Calculated properties

Crystal & Space group & Method & Remark & B0 [GPa] & experimental value \\
\hline
BaLaZrTiN5 & I4/mmm & PET-MAD-S 1.6 (machine-learned potential) & - & 141 & - \\
V2MoB4 & Immm & PBEsol & - & 307 & - \\
Ta2Ni3PdAu2 & C222 & EAM (force field) & - & 169 & - \\
Zr4NbGa3 & I4/mcm & MACE-MPA-0 (machine-learned potential) & - & 106 & - \\
Ti2MoAl3 & Cmmm & EAM (force field) & - & 63 & - \\
rock salt calcium selenide & - & PET-MAD-S 1.6 (machine-learned potential) & - & 51 & bulk modulus 49 GPa (NaCl type, mean cation polyhedral modulus, equals crystal's by symmetry) \\
W2Ir3Co3 & P-6m2 & PET-OMat-S (machine-learned potential) & - & 297 & - \\
CsRbAg6TeS3 & Cm & HSE06 & - & 10 & - \\
LaHf2Ir2 & I4/mmm & PBEsol & - & 142 & - \\
rhombohedral copper scandium oxide & - & MACE-MPA-0 (machine-learned potential) & - & 138 & - \\
CoCuAl & P21/m & PBEsol & - & 157 & - \\
CoPtCu3 & Cm & PET-OMat-S (machine-learned potential) & - & 169 & - \\
Mg2Pd3Sn2 & R3m & PET-OMat-S (machine-learned potential) & - & 89 & - \\
In4PAs3 & R-3m & MACE-MPA-0 (machine-learned potential) & - & 66 & - \\
CoZnSn & Ama2 & MACE-MPA-0 (machine-learned potential) & - & 91 & - \\
Fe7Pt6 & R-3m & MEAM (force field) & - & 226 & - \\
NaLiCuAs & Ama2 & r2SCAN & - & 38 & - \\
MoNiAs & P-62m & PBEsol & - & 232 & - \\
Nb2Ru2CN & Imma & r2SCAN & - & 296 & - \\
Ti2Ni3Cu3 & R32 & PBEsol & - & 182 & - \\
K2CeCuAgS4 & Cm & PET-OMat-S (machine-learned potential) & - & 31 & - \\
Sc4SiPS2 & I-4m2 & PBEsol & - & 100 & - \\
Zr3Se2 & I4/mmm & PET-MAD-S 1.6 (machine-learned potential) & - & 74 & - \\
MnIr4 & I4/m & r2SCAN & not the ground state & 297 & - \\